compound & case & method & remark & average Bader charge on the bonded O neighbours prior to recoil [e] \\
\hline
non-crystalline Al2O3 with OH, rearranged, then with added HCl at an areal density of 3.6 nm⁻² & recoil ejection of AlCl(OH2) from the surface, surface-normal impulse toward the vacuum on all of AlCl(OH2), linked to the slab by 3 Al–O bonds, its Al located 1.47 Å below the uppermost atom, 1.11 nm² cell at 0 K & r²SCAN & a learned potential made the glass & -1.61 \\
reconstructed bare monoclinic HfO$_{2}$(001) with O then replaced by 2 Br at 2.8 per nm² & recoil ejection of HfBr from the surface, HfBr pushed outward along the surface normal as a whole, 3 Hf-O and 1 Hf-Br bonds to the substrate, Hf 2.47 Å under the highest atom, 1.06 nm² surface cell, 0 K & r²SCAN & - & -1.26 \\